## ZnO, Ir_Zn center
DFT-r2SCAN results
remark: this charge state isn't settled
minimum Ir–O interatomic distance in charge state +1: 2.02 Å
magnitude of the Ir displacement from its lattice site for defect charge +1: 0.36 Å

## α-cristobalite SiO2(101) with 4.9 single silanols per nm², band of the C-C stretch of CH bonded to two C (mixed with the bend of CH bonded to two C; the 3rd highest in wavenumber of 4 such; one mode per cell) at the reacting site after the step O-H* + SiPh(OMe)3 → O-SiPh(OMe)2* + MeOH, 1.6 nm² cell
DFT-PBEsol results
remark: such values missed their lab check in r2SCAN+rVV10; another conformer than in r2SCAN+rVV10; the product may have lower forms
ω_harm: 1283 cm⁻¹